Calculated properties

A defect pair of Hf-site Ti and Hf-site Ga in HfZrO4 (HZO) in Pc, monoclinic (an ordered alloy, in its lowest form at each charge) was studied in HSE06 (remark: the pair may not be bound; not checked against measurements), where its relaxation volume (charge state -3, electron reservoir at the VBM) equals 4.9 Å3 and its trace of the relaxation volume tensor for q = -3, EF at the CBM equals -0.3 Å3.

Within r2SCAN, a defect pair of Ga-site Hf and Ga-site Fe in monoclinic gallium(III) oxide (in its lowest form at each charge) (remark: not checked against measurements) is found to have a relaxation volume (charge state +1, electron reservoir at the VBM) of 9.5 Å3 and a trace of the relaxation volume tensor for q = +1, EF at the CBM of 16.7 Å3.

La on Hf's site next to Si on Hf's site in HfSiO4 in I41/amd (in its lowest form at each charge) was studied in DD-r²SCAN (remark: the pair may not be bound; not checked against measurements), where its relaxation volume (charge state -3, electron reservoir at the VBM) equals 29.0 Å3, its trace of the relaxation volume tensor for q = -3, EF at the CBM equals 17.3 Å3, its slope of defect formation energy vs. (001) biaxial tensile strain, charge state -3, Fermi level at VBM equals -587 meV/%, its minimum ∂E_form/∂ε over orientations, uniaxial tension along [100] with lateral relaxation, charge state -3, Fermi level at Ev equals -281 meV/% and its formation energy change per unit tensile strain under [100] uniaxial stress, highest value over orientations, q = -3, EF at the valence band maximum equals -275 meV/%.

Within r2SCAN, a defect pair of Si-site Mg and Si-site B in beta-silicon nitride in P63/m, hexagonal (in its lowest form at each charge) (remark: the pair may not be bound; not checked against measurements) is found to have a relaxation volume (charge state -3, electron reservoir at the VBM) of 4.2 Å3, a trace of the relaxation volume tensor for q = -3, EF at the CBM of -2.7 Å3, a slope of defect formation energy vs. (001) biaxial tensile strain, charge state -3, Fermi level at VBM of -70 meV/%, a minimum ∂E_form/∂ε over orientations, uniaxial tension along [100] with lateral relaxation, charge state -3, Fermi level at Ev of -72 meV/% and a formation energy change per unit tensile strain under [100] uniaxial stress, highest value over orientations, q = -3, EF at the valence band maximum of 18 meV/%.

Zr-site Sc in monoclinic zirconium dioxide (in its lowest form at each charge) was studied in r2SCAN (remark: not checked against measurements), where its relaxation volume (charge state -1, electron reservoir at the VBM) equals 0.5 Å3, its trace of the relaxation volume tensor for q = -1, EF at the CBM equals 0.4 Å3, its slope of defect formation energy vs. (001) biaxial tensile strain, charge state -1, Fermi level at VBM equals -23 meV/% and its strain derivative of the defect formation energy under uniaxial tension along [100], charge state -1, Fermi level at the VBM equals -39 meV/%.

Within HSE06, a defect pair of Al-site Ti and N-site S in AlN (aluminum nitride) (in its lowest form at each charge) (remark: the pair may not be bound; not checked against measurements) is found to have a relaxation volume (charge state +2, electron reservoir at the VBM) of 14.5 Å3, a trace of the relaxation volume tensor for q = +2, EF at the CBM of 28.5 Å3, a slope of defect formation energy vs. (001) biaxial tensile strain, charge state +2, Fermi level at VBM of -179 meV/% and a strain derivative of the defect formation energy under uniaxial tension along [100], charge state +2, Fermi level at the VBM of -64 meV/%.

F on O's site next to Ge on La's site in hexagonal La2O3 in P-3m1 (in its lowest form at each charge) was studied in HSE06 (remark: not checked against measurements), where its V_rel (q = 0) equals 5.3 Å3, its slope of the defect formation energy versus biaxial strain in the (001) plane (tensile positive) for charge state 0 equals 14 meV/%, its strain derivative of the defect formation energy for uniaxial stress along [100] (tensile strain positive), charge state 0, minimum over defect orientations equals -9 meV/% and its strain sensitivity of the defect formation energy under [100] uniaxial tensile stress, signed maximum over orientations (q = 0) equals 12 meV/%.

Within DD-r²SCAN, C on Si's site next to interstitial Li in alpha-quartz SiO2 in P3221 (in its lowest form at each charge) (remark: not checked against measurements) is found to have a V_rel (q = 0) of 0.8 Å3.

Within r2SCAN, Zn-site Bi in ZnTe (zinc telluride) (in its lowest form at each charge) (remark: not checked against measurements) is found to have a relaxation volume (charge state +1, electron reservoir at the VBM) of 32.7 Å3, a trace of the relaxation volume tensor for q = +1, EF at the CBM of 48.8 Å3, a slope of defect formation energy vs. (001) biaxial tensile strain, charge state +1, Fermi level at VBM of -93 meV/% and a strain derivative of the defect formation energy under uniaxial tension along [110], charge state +1, Fermi level at the VBM of -46 meV/%.

Within r2SCAN, W on Hf's site next to Y on Hf's site in monoclinic HfO2 in P21/c (in its lowest form at each charge) (remark: not checked against measurements) is found to have a relaxation volume (charge state -1, electron reservoir at the VBM) of 5.5 Å3 and a trace of the relaxation volume tensor for q = -1, EF at the CBM of 4.7 Å3.

A defect pair of the vacancy and Al at a substitutional site in Ag (silver) (in the lowest form on its migration path) was studied in RPBE (remark: a rival form or path lies close; the same calculation in PBEsol missed its lab check), where its trace of the relaxation volume tensor equals -8.5 Å3.

Within HSEsol, a defect pair of Si-site Sc and Si-site Ga in 4H-silicon carbide (in its lowest form at each charge) (remark: not checked against measurements) is found to have a relaxation volume (charge state -1, electron reservoir at the VBM) of 13.0 Å3, a trace of the relaxation volume tensor for q = -1, EF at the CBM of 12.6 Å3, a slope of defect formation energy vs. (001) biaxial tensile strain, charge state -1, Fermi level at VBM of -387 meV/%, a minimum ∂E_form/∂ε over orientations, uniaxial tension along [100] with lateral relaxation, charge state -1, Fermi level at Ev of -159 meV/% and a formation energy change per unit tensile strain under [100] uniaxial stress, highest value over orientations, q = -1, EF at the valence band maximum of -149 meV/%.

Within HSE06, Ti on Al's site next to a vacancy of Al in zinc-blende AlAs in F-43m (in the lowest form on its migration path) (remark: not checked against measurements) is found to have a relaxation volume (charge state -2, electron reservoir at the VBM) of -7.2 Å3 and a trace of the relaxation volume tensor for q = -2, EF at the CBM of -0.3 Å3.

Within HSE06, Li on Mg's site next to Sc on Mg's site in MgO in Fm-3m (in its lowest form at each charge) (remark: not checked against measurements) is found to have a V_rel (q = 0) of 3.0 Å3, a minimum dE_f/dε over defect orientations for biaxial tensile strain in the (001) plane, charge state 0 of -45 meV/%, an upper bound over defect orientations of the formation energy change per unit tensile biaxial strain in the (001) plane, defect charge 0 of -37 meV/%, a strain derivative of the defect formation energy for uniaxial stress along [110] (tensile strain positive), charge state 0, minimum over defect orientations of -22 meV/% and a strain sensitivity of the defect formation energy under [110] uniaxial tensile stress, signed maximum over orientations (q = 0) of -16 meV/%.

A defect pair of Be at a substitutional site and Al at a substitutional site in diamond (carbon) (in its lowest form at each charge) was studied in HSE06, where its relaxation volume (charge state -1, electron reservoir at the VBM) equals 9.9 Å3, its trace of the relaxation volume tensor for q = -1, EF at the CBM equals 9.0 Å3, its slope of defect formation energy vs. (001) biaxial tensile strain, charge state -1, Fermi level at VBM equals -511 meV/%, its minimum ∂E_form/∂ε over orientations, uniaxial tension along [110] with lateral relaxation, charge state -1, Fermi level at Ev equals -363 meV/% and its formation energy change per unit tensile strain under [110] uniaxial stress, highest value over orientations, q = -1, EF at the valence band maximum equals -143 meV/%.

Within DD-r²SCAN, Au at a substitutional site in Ge (germanium) (in its lowest form at each charge) (remark: the spin is unsure) is found to have a relaxation volume (charge state +1, electron reservoir at the VBM) of 3.9 Å3, a trace of the relaxation volume tensor for q = +1, EF at the CBM of 11.7 Å3, a (dE_f/dε_∥)_min over orientations, (001) biaxial strain, tension positive, q = +1, EF = E_VBM of -92 meV/%, a biaxial strain coefficient of the defect formation energy ((001) plane, tensile positive), highest value over all orientations, charge state +1, Fermi energy at the valence-band edge of 113 meV/%, a minimum ∂E_form/∂ε over orientations, uniaxial tension along [110] with lateral relaxation, charge state +1, Fermi level at Ev of -45 meV/% and a formation energy change per unit tensile strain under [110] uniaxial stress, highest value over orientations, q = +1, EF at the valence band maximum of 55 meV/%.

Within HSE06, interstitial N in GaAs (gallium arsenide) (in the lowest form on its migration path) (remark: the same calculation in r2SCAN missed its lab check) is found to have a relaxation volume (charge state -1, electron reservoir at the VBM) of 10.5 Å3 and a trace of the relaxation volume tensor for q = -1, EF at the CBM of -8.3 Å3.

Cd-site Ge in CdTe (cadmium telluride) (in its lowest form at each charge) was studied in r2SCAN (remark: not checked against measurements), where its V_rel (q = 0) equals 6.9 Å3, its slope of the defect formation energy versus biaxial strain in the (001) plane (tensile positive) for charge state 0 equals -11 meV/% and its formation energy change per unit tensile strain under [110] uniaxial stress, defect charge 0 equals -6 meV/%.

Interstitial Mo in ZrSiO4 (zirconium silicate) in I41/amd, tetragonal (in the lowest form on its migration path) was studied in HSE06 (remark: not checked against measurements), where its relaxation volume (charge state +2, electron reservoir at the VBM) equals 12.7 Å3 and its trace of the relaxation volume tensor for q = +2, EF at the CBM equals 21.5 Å3.

S on Si's site next to Sn on Si's site in diamond cubic Si in Fd-3m (in its lowest form at each charge) was studied in HSE06, where its V_rel (q = 0) equals 9.5 Å3, its slope of the defect formation energy versus biaxial strain in the (001) plane (tensile positive) for charge state 0 equals -73 meV/%, its strain derivative of the defect formation energy for uniaxial stress along [110] (tensile strain positive), charge state 0, minimum over defect orientations equals -47 meV/% and its strain sensitivity of the defect formation energy under [110] uniaxial tensile stress, signed maximum over orientations (q = 0) equals -21 meV/%.

Within r2SCAN, Y-site Ti in cubic yttria (in its lowest form at each charge) (remark: not checked against measurements) is found to have a relaxation volume (charge state +1, electron reservoir at the VBM) of -15.1 Å3, a trace of the relaxation volume tensor for q = +1, EF at the CBM of -10.7 Å3, a slope of defect formation energy vs. (001) biaxial tensile strain, charge state +1, Fermi level at VBM of 139 meV/%, a minimum ∂E_form/∂ε over orientations, uniaxial tension along [110] with lateral relaxation, charge state +1, Fermi level at Ev of 42 meV/% and a formation energy change per unit tensile strain under [110] uniaxial stress, highest value over orientations, q = +1, EF at the valence band maximum of 70 meV/%.

Within PBEsol, interstitial Hf in alpha-quartz GeO2 in P3121 (in the lowest form on its migration path) (remark: a rival form or path lies close; not checked against measurements) is found to have a relaxation volume (charge state +4, electron reservoir at the VBM) of -8.1 Å3 and a trace of the relaxation volume tensor for q = +4, EF at the CBM of 11.9 Å3.

Within RPBE, P at a substitutional site in Nb (niobium) (remark: the same calculation in PBEsol missed its lab check) is found to have a trace of the relaxation volume tensor of -7.3 Å3, a dE_f/dε for biaxial strain in the (110) plane, tension positive of 39 meV/% and a slope of defect formation energy vs. axial tensile strain, uniaxial stress in the [100] direction of 22 meV/%.

A defect pair of interstitial H and P-site S in InP (indium phosphide) (in its lowest form at each charge) was studied in HSE06, where its V_rel (q = 0) equals 6.1 Å3, its slope of the defect formation energy versus biaxial strain in the (001) plane (tensile positive) for charge state 0 equals -24 meV/%, its strain derivative of the defect formation energy for uniaxial stress along [110] (tensile strain positive), charge state 0, minimum over defect orientations equals -16 meV/% and its strain sensitivity of the defect formation energy under [110] uniaxial tensile stress, signed maximum over orientations (q = 0) equals -8 meV/%.

A defect pair of Al-site Zr and Al-site La in α-aluminum oxide in R-3c, rhombohedral (in its lowest form at each charge) was studied in r2SCAN (remark: not checked against measurements), where its relaxation volume (charge state +1, electron reservoir at the VBM) equals 29.3 Å3, its trace of the relaxation volume tensor for q = +1, EF at the CBM equals 37.3 Å3, its slope of defect formation energy vs. (001) biaxial tensile strain, charge state +1, Fermi level at VBM equals -838 meV/% and its strain derivative of the defect formation energy under uniaxial tension along [100], charge state +1, Fermi level at the VBM equals -296 meV/%.

Within HSE06, a defect pair of N-site C and B-site Be in BN (boron nitride) in F-43m, cubic (in its lowest form at each charge) (remark: not checked against measurements) is found to have a relaxation volume (charge state -1, electron reservoir at the VBM) of 4.8 Å3, a trace of the relaxation volume tensor for q = -1, EF at the CBM of 4.2 Å3, a slope of defect formation energy vs. (001) biaxial tensile strain, charge state -1, Fermi level at VBM of -187 meV/%, a minimum ∂E_form/∂ε over orientations, uniaxial tension along [110] with lateral relaxation, charge state -1, Fermi level at Ev of -117 meV/% and a formation energy change per unit tensile strain under [110] uniaxial stress, highest value over orientations, q = -1, EF at the valence band maximum of -73 meV/%.

Within r2SCAN, a defect pair of a Ca vacancy and Ca-site Ti in cubic calcium fluoride (in the lowest form on its migration path) (remark: a rival form or path lies close; not checked against measurements) is found to have a V_rel (q = 0) of 6.1 Å3.

Within r2SCAN, P migration by the interstitial mechanism in TiSi2 in Fddd (at rest P takes a site of Si and pushes that atom out, with a the shortest axis and c the longest, at the highest saddle for diffusion along [100], P next to 4 Si and 5 Ti, host Si displaced off the lattice sites) (remark: rough, from a coarse k-mesh) is found to have a trace of the relaxation volume tensor of 16.7 Å3.

Zr-site Ta in rock-salt zirconium nitride in Fm-3m, cubic was studied in PBEsol (remark: not checked against measurements), where its trace of the relaxation volume tensor equals -3.2 Å3, its dE_f/dε for biaxial strain in the (001) plane, tension positive equals 86 meV/% and its slope of defect formation energy vs. axial tensile strain, uniaxial stress in the [100] direction equals 36 meV/%.